When Ge4RuP4 (P1) (-1.5% uniaxial strain along [100]) is calculated with HSE06, the maximum distance from P to its first-shell neighbors is 2.386 angstrom and the average transverse strain is 0.416 %.
When D022 Pd3In is calculated with HSE12s, the stiffness matrix element C13 is 142.9 GPa, the stiffness matrix element C33 is 176.5 GPa, the stiffness matrix element C44 is 79.09 GPa, the Poisson's ratio from the Hill-averaged bulk and shear moduli is 0.364, the longitudinal sound velocity vl (polycrystalline) is 4.341 km s⁻¹ and the polycrystalline transverse sound velocity is 2.009 km s⁻¹.
When SnGe4Te5 (C2/m) is calculated with SevenNet-l3i5 (machine-learned potential) (remark: without LO-TO splitting), the highest optical phonon frequency at Γ is 140 cm^-1.
When PbCd3Se2S2 (P1) (Cm order with 54% unlike pairs) is calculated with PBEsol, the volume is 27 Å³/atom.
We ran PBEsol on In2Ga3As2Bi3 (Imm2) (-0.75% biaxial strain in the (001) plane) and found that its density of states N(E) averaged over approximately EF ± 0.2 eV is 0.117 states/eV per atom, its E(ε) − E(0) is 0.773 meV atom⁻¹ and its average in-plane stress (σxx + σyy)/2 (tensile > 0) is -0.485 GPa.
When LuScMn4C4 (F222) is calculated with HSE06, the calculated Eg is 0.0 eV.
When LaAlO3 (Pm-3m) (on the lattice of LaGaO3) is calculated with r2SCAN, the average nearest-neighbor distance is 2.102 angstrom and the ⟨dNN⟩ (Al site, 6-fold coordination) is 1.941 angstrom.
We ran r2SCAN on Sn3Hg3Se5Te (P4mm) and found that its ρ_calc is 7.757 g/cm^3, its average nearest-neighbor distance is 2.874 angstrom, its a-axis lattice constant is 4.181 angstrom, its c-axis lattice parameter is 18.13 angstrom and its ⟨dNN⟩ (Hg site, 6-fold coordination) is 2.981 angstrom.
When Sr2Ca2SiGe (Imma) (+3% biaxial strain in the (001) plane, other dimensions held) is calculated with GLLB-SC (remark: doubtful), the mh* (harmonic average over directions) is 0.788 m_0.
We ran PBEsol on SrCa2In2As4 (P1) (P1 order) and found that its total energy with respect to the C2/m-ordered phase is -1.603 meV atom⁻¹.
When Sc4Bi2PSe (P4/mmm) is calculated with LDA, the density of states N(E) averaged over approximately EF ± 0.2 eV is 0.300 states/eV per atom.
When Sn2BiGaSe2S3 (Cm) is calculated with PET-OMat-S (machine-learned potential), the frequency of the lowest Γ-point optical mode (negative values denote imaginary frequencies) is -113.4 cm^-1.
We ran optPBE-vdW on NbMo2Se2Te4 (P3m1) and found that its heat of formation is -0.4 eV per atom.
We ran r2SCAN on Pb2Sc2O5 (C2/m) and found that its ⟨dNN⟩ (Pb site, 7-fold coordination) is 2.735 angstrom.
When Ti5In4Ge (P4/mmm) is calculated with OFR2, the density of states N(E) averaged over approximately EF ± 0.2 eV is 0.721 states/eV per atom.
When SrMoS4 (I41/amd) (+3% biaxial strain in the (001) plane) is calculated with vdW-DF-cx, the calculated Eg is 1.1 eV.
When TaRuCoPt (Pmmm) is calculated with BEEF-vdW, the volume is 14 Å³/atom.
When Tl2Al2Se3S (Pm) is calculated with mBEEF (remark: doubtful: it includes the strain energy of another functional's geometry), the heat of formation is -0.8 eV per atom.
When Pb2MnWO6 (Fm-3m) is calculated with WC, the magnetic moment is 0.5 Bohr magnetons per atom.
When IrRh2Pt12 (I4/m) (at 10 GPa) is calculated with vdW-DF3-opt2, the density of states N(E) averaged over approximately EF ± 0.4 eV is 1.486 states/eV per atom.
We ran PBEsol on hexagonal SrNiO3 (+1.6% biaxial strain in the (11-20) plane) and found that its volume is 12 Å³/atom.
We ran r2SCAN+D3(BJ) on cinnabar (HgS) (P3221) and found that its stiffness matrix element C33 is 49.45 GPa, its stiffness matrix element C44 is 18.71 GPa and its Poisson's ratio from the Hill-averaged bulk and shear moduli is 0.249. Measurements on it find a C33 of 48.6 GPa (α, 300 K) and a C44 of 21.4 GPa (cinnabar, single crystal).
We ran r2SCAN+D3(BJ) on SNF3 (Pnma) (at 6 GPa) and found that its mh* (harmonic average over directions) is 1.938 m_0.
We ran PBEsol on Sr2GeTe4 (P21/m) (on the lattice of Ba2GeTe4) (remark: doubtful: the gap is so narrow that the bands may be crossed or inverted) and found that its calculated Eg is 0.1 eV.
We ran MACE-MPA-0 (machine-learned potential) on K5PdAgO2 (P4/mmm) (+1% uniaxial strain along [001]) and found that its E(ε) − E(0) is 0.438 meV atom⁻¹ and its σ_uniaxial (tensile > 0) is 0.440 GPa.
When D019 Ti3Sn (P63/mmc) (+1.5% uniaxial strain along [0001]) is calculated with v2-sregTM (remark: doubtful: the average over energy may be far from the value at the Fermi level itself, and can even change the other way), the density of states N(E) averaged over approximately EF ± 0.2 eV is 1.106 states/eV per atom.
We ran PBEsol on In3Al2Sb3As2 (Cm) (at 1 GPa) and found that its volume is 29 Å³/atom.
We ran r2SCAN on Cu2CoI4 (Fmm2) (+1.5% biaxial strain in the (001) plane) and found that its volume is 31 Å³/atom.
We ran PBEsol on Sr2WTiO6 (C2/m) and found that its a-axis lattice constant is 9.625 angstrom, its lattice parameter b is 5.557 angstrom, its c-axis lattice parameter is 5.558 angstrom, its ρ_calc is 6.881 g/cm^3, its average nearest-neighbor distance is 2.119 angstrom and its lattice parameter β (conventional cell) is 125.3 degrees.
When In3Al3As4P2 (Cm) is calculated with r2SCAN, the conduction-band effective mass is 0.13 m_0.
We ran WC on CdMgSeTe (Pmn21) and found that its mh* (harmonic average over directions) is 0.497 m_0.
When RbIrS2 (P-3m1) is calculated with PBEsol, the heat of formation is -0.7 eV per atom.